reaction TiCp2* + H* → Ti(Cp)* + CpH* on Si-terminated C54-TiSi2(111) by rev-vdW-DF2 (remark: the saddle is only one stage's, and another may be higher; DFT didn't follow the whole path) -> Ti-C bond length in the transition state (breaking bond) 2.51 angstrom, dTS(C-H), forming bond 1.10 angstrom, rigid-slab imaginary frequency at the first-order saddle point, given as a positive number 66 cm-1, Q_ads^TS (Bader, net) 0.20 e, ZPVE correction to the forward barrier height 0.05 eV
cleavage of Ti(CH3)Cl3* into TiCl3* and CH3* on γ-TiAl(110) terminated by Al by rev-vdW-DF2 -> Ti-C bond length in the transition state (breaking bond) 3.58 angstrom, rigid-slab imaginary frequency at the first-order saddle point, given as a positive number 47 cm-1, Q_ads^TS (Bader, net) -1.87 e, ZPVE correction to the forward barrier height -0.05 eV
surface step Ti(CH3)* + H* → Ti* + CH4* on TiN(100) terminated by both N and Ti by rev-vdW-DF2 (remark: the saddle is only one stage's, and another may be higher; DFT didn't follow the whole path) -> Ti-C bond length in the transition state (breaking bond) 2.12 angstrom, dTS(C-H), forming bond 1.49 angstrom, rigid-slab imaginary frequency at the first-order saddle point, given as a positive number 1018 cm-1, Q_ads^TS (Bader, net) 0.35 e, ZPVE correction to the forward barrier height 0.02 eV
reaction Ti(CH2)* → Ti* + CH2* on Si-terminated TiSi(210) (axes b < c < a) by rev-vdW-DF2 -> Ti-C bond length in the transition state (breaking bond) 3.58 angstrom, rigid-slab imaginary frequency at the first-order saddle point, given as a positive number 115 cm-1, Q_ads^TS (Bader, net) -0.49 e, ZPVE correction to the forward barrier height -0.03 eV
dissociation of adsorbed Ti(C2H5)I3 into adsorbed TiI3 and C2H5 on the Al-terminated Al3Ti(110) surface by rev-vdW-DF2 (remark: the saddle has no imaginary mode on a rigid slab) -> Ti-C bond length in the transition state (breaking bond) 3.86 angstrom, Q_ads^TS (Bader, net) -1.58 e, ZPVE correction to the forward barrier height -0.03 eV